Simulation summary

We ran r2SCAN on orthorhombic Cu₂ZnSiTe₂Se₂ (Fmm2) (calculated at 600 K) and found that its phonon frequency at which cumulative κ_lat reaches 50% of the total is 33 cm⁻¹ and its phonon frequency at which cumulative κ_lat reaches 90% of the total is 73 cm⁻¹.